Compound  Space group  System  Method  Result
orthorhombic Ga2AlP2As  Imm2  -  GGA-PBEsol  a-axis lattice constant 3.903 angstrom; b-axis length 3.904 angstrom; lattice constant c 16.56 angstrom
tetragonal ordered Co2Hf0.5Zr0.5Si2  P4/mmm  Ge substituting for Si (Ge_{Si}) (site 2 of 2), 12.5% Ge  r²SCAN  a-axis lattice constant 3.719 angstrom; lattice constant c 9.613 angstrom; average bond length at the dopant site (5 nearest neighbors) 2.294 angstrom; volumetric strain based on volume per atom 0.989 %
rhombohedral ScSbSeTe2  R3m  -  PBE+D3(BJ)  a-axis lattice constant 4.056 angstrom; lattice constant c 29.21 angstrom
TaNbN  P31m  -  r²SCAN  a-axis lattice constant 5.299 angstrom; lattice constant c 4.959 angstrom